Crystal	Symmetry	System	lab value	Theory	Result
cubic BaZrO3	Pm-3m	-1.5% biaxial strain in the (001) plane	unstrained BaZrO3 (cubic perovskite, Pm-3m): density = 6.23 g/cm³ (theoretical density)	DFT (LDA)	crystallographic density D$_{x}$ 6.519 g/cm3; average nearest-neighbor distance 2.229 Å; shortest Zr–X distance (X in the first shell) 2.049 Å; longest Zr bond length in the first coordination shell 2.097 Å; (001) out-of-plane strain 0.790 %
Hf$_{3}$Cr$_{3}$CN$_{5}$	P3m1	-	-	DFT-PBE	crystallographic density D$_{x}$ 10.25 g/cm3; average nearest-neighbor distance 2.143 Å; a-axis lattice constant 3.131 Å; cell length c 14.76 Å; avg. NN distance at the Cr site (6 neighbors) 2.141 Å
zirconium carbide (ZrC)	P6$_{3}$mc	-	ZrC (face-centred cubic, Fm-3m): density = 6.66 g/cm³ (theoretical density)	DFT-r2SCAN	crystallographic density D$_{x}$ 5.223 g/cm3; average nearest-neighbor distance 2.195 Å; a-axis lattice constant 3.631 Å; cell length c 22.99 Å; avg. NN distance at the Zr site (4 neighbors) 2.202 Å
PbSi$_{7}$	Pm	-	-	DFT-r2SCAN	crystallographic density D$_{x}$ 3.791 g/cm3; average nearest-neighbor distance 2.385 Å; a-axis lattice constant 6.543 Å; unit-cell edge length b 3.934 Å; cell length c 6.871 Å; conventional-cell β 90.06 degrees
WMoTe4	Pmma	-	-	rev-vdW-DF2	crystallographic density D$_{x}$ 8.531 g/cm3; average nearest-neighbor distance 2.740 Å; a-axis lattice constant 14.09 Å; unit-cell edge length b 3.550 Å; cell length c 6.149 Å; avg. NN distance at the Te site (3 neighbors) 2.741 Å
ordered In$_{0.5}$Al$_{0.5}$N	P3m1	P3m1 ordering, 38% unlike pairs	-	DFT-PBE	crystallographic density D$_{x}$ 5.316 g/cm3; average nearest-neighbor distance 1.977 Å; a-axis lattice constant 3.340 Å; cell length c 21.96 Å
copper(II) chloride (CuCl$_{2}$)	Fm$\bar{3}$m	-	CuCl2 (phase not stated): density = 3.4 g/cm³ (monoclinic)	PBE+D3(BJ)	crystallographic density D$_{x}$ 3.970 g/cm3; average nearest-neighbor distance 2.633 Å; a-axis lattice constant 6.082 Å; minimum distance from Cu to any other atom 2.633 Å
NaBaHfBiO$_{6}$	F$\bar{4}$3m	uniaxially strained by -2.25% along [110]	-	DFT-r2SCAN	crystallographic density D$_{x}$ 7.594 g/cm3; average nearest-neighbor distance 2.204 Å; shortest Hf–X distance (X in the first shell) 2.043 Å; longest Hf bond length in the first coordination shell 2.070 Å; average transverse strain 0.651 %
TaPt$_{2}$Te$_{6}$	C2/m	-	-	r2SCAN+D3(BJ)	crystallographic density D$_{x}$ 9.193 g/cm3; average nearest-neighbor distance 2.713 Å; a-axis lattice constant 20.49 Å; unit-cell edge length b 3.946 Å; cell length c 5.973 Å; conventional-cell β 90.24 degrees
ordered CdSn$_{2}$S$_{1.5}$Se$_{1.5}$	P2/m	-	-	DFT-PBEsol	crystallographic density D$_{x}$ 5.997 g/cm3; average nearest-neighbor distance 2.831 Å; a-axis lattice constant 7.083 Å; unit-cell edge length b 4.090 Å; cell length c 9.872 Å; conventional-cell β 90.06 degrees
ZrPtNiSi$_{2}$	I$\bar{4}$m2	-	-	DFT-PBE	crystallographic density D$_{x}$ 8.840 g/cm3; average nearest-neighbor distance 2.459 Å; a-axis lattice constant 3.862 Å; cell length c 10.11 Å; avg. NN distance at the Pt site (4 neighbors) 2.373 Å
ordered CaTe$_{0.75}$Se$_{0.25}$	Pm$\bar{3}$m	-	-	DFT-PBEsol	crystallographic density D$_{x}$ 4.336 g/cm3; average nearest-neighbor distance 3.100 Å; a-axis lattice constant 6.199 Å; avg. NN distance at the Ca site (6 neighbors) 3.100 Å
CoAgRu	I4mm	-	-	DFT-PBEsol	crystallographic density D$_{x}$ 11.09 g/cm3; average nearest-neighbor distance 2.500 Å; a-axis lattice constant 2.657 Å; cell length c 11.37 Å; avg. NN distance at the Ru site (12 neighbors) 2.649 Å
W4S5Se3	Pm	Pm order with 25% unlike pairs	-	PBE+D3(BJ)	crystallographic density D$_{x}$ 8.551 g/cm3; average nearest-neighbor distance 2.439 Å; a-axis lattice constant 5.541 Å; unit-cell edge length b 3.200 Å; cell length c 12.40 Å; conventional-cell β 90.01 degrees
Ba$_{2}$MnCrO$_{6}$	P4/mmm	-	-	DFT-PBE	crystallographic density D$_{x}$ 6.414 g/cm3; average nearest-neighbor distance 2.128 Å; a-axis lattice constant 3.947 Å; cell length c 7.934 Å; avg. NN distance at the Cr site (6 neighbors) 1.967 Å
Ga$_{3}$V$_{3}$P$_{8}$	P$\bar{6}$	-	-	DFT-PBEsol	crystallographic density D$_{x}$ 3.687 g/cm3; average nearest-neighbor distance 2.300 Å; a-axis lattice constant 9.419 Å; cell length c 3.574 Å; avg. NN distance at the P site (3 neighbors) 2.331 Å